First-principles data

## ordered Ba₀.₅Ca₀.₅PtGa (P-3m1, trigonal)
DFT-r2SCAN results
ΔEf: -0.90 eV atom⁻¹

## V3Ni (Pm-3n)
SevenNet-0 (machine-learned potential) results
ΔEf: -0.19 eV atom⁻¹

## strontium pyrophosphate (C2/m, monoclinic)
vdW-DF-C09 results
remark: doubtful: it includes the strain energy of another functional's geometry
ΔEf: -2.81 eV atom⁻¹

## ZrIr2Si (Cmcm)
DFT-r2SCAN results
ΔEf: -1.01 eV atom⁻¹

## LuRbFr₂F₆ (Fm-3m, cubic)
DFT-HSE06 results
ΔEf: -3.39 eV atom⁻¹

## AgCd₃Sc₈ (C2/m, monoclinic)
DFT-r2SCAN results
ΔEf: -0.18 eV atom⁻¹

## SnSO (P213)
SevenNet-0 (machine-learned potential) results
ΔEf: -0.83 eV atom⁻¹

## Ga₂InTlPd₈Nb₄ (Fmmm, orthorhombic)
PET-MAD-S 1.6 (machine-learned potential) results
ΔEf: -0.34 eV atom⁻¹

## ZrSc₈N₆ (R-3, rhombohedral)
SevenNet-l3i5 (machine-learned potential) results
ΔEf: -1.60 eV atom⁻¹

## NiCoPt₅Fe₃ (Pm, monoclinic)
MACE-MPA-0 (machine-learned potential) results
ΔEf: -0.20 eV atom⁻¹

## ordered TiIn₀.₈Ga₀.₂ (P4/mmm, tetragonal)
vdW-DF3-opt2 results
remark: doubtful: it includes the strain energy of another functional's geometry
ΔEf: -0.24 eV atom⁻¹

## AlZnNO (Pca2₁, orthorhombic)
DFT (LDA) results
remark: doubtful: it includes the strain energy of another functional's geometry
ΔEf: -1.77 eV atom⁻¹